Calculated properties

formula  space group  case  functional  remark  generalized stacking fault energy (GSFE) at the end of the slip path, relaxed only normal to the fault plane [mJ/m²]
RhAl  Pm-3m  slip by 1/2[1-11] on (110), under 2% compressive biaxial strain in the plane  RPBE on r2SCAN geometries  not checked against measurements  1016